DFT results

Crystal, Symmetry, Case, Functional, Remark, "Binding energy of interstitial B to the vacancy (positive if they attract, without zero-point energy) [eV]", "Binding energy of interstitial B to the vacancy (positive if they attract, with zero-point energy from RPBE) [eV]"
iron, Im-3m, "bound vacancy–boron pair, ferromagnetic phase, 14 Fe in the first coordination shell of B", r2SCAN on rescaled RPBE geometries, not checked against measurements; this functional tends to overestimate metals' moments, 2.04, 2.13